According to r²SCAN, TiTc2Al in Fm-3m has a modulus of rigidity of 64 GPa and a modulus of elasticity of 175 GPa.